First-principles data

[r2SCAN on HSE06 geometries] wurtzite AlN, As_Al center, charge -1, spin 1/2, about Cs symmetry, nucleus: Al with 4 N at 1.83 to 1.91 Å, 3.42 Å from the atom with the most spin, mean of 2 alike (remark: this charge is never the stable one; the isotropic part lacks core polarization): isotropic component of the aluminum-27 hyperfine interaction = -9.70 MHz, ²⁷Al anisotropic hyperfine constant b (A∥ = a + 2b) = 0.45 MHz
[DD-PBE0 on HSE06 geometries] alpha-Al2O3 (R-3c, No. 167), H_i–Mg_Al pair, charge +2, spin 1, about C1 symmetry, nucleus: Al with 6 O at 1.83 to 2.01 Å, 1.99 Å from the atom with the most spin (remark: the isotropic part lacks core polarization): isotropic component of the aluminum-27 hyperfine interaction = -13.0 MHz, ²⁷Al anisotropic hyperfine constant b (A∥ = a + 2b) = -0.52 MHz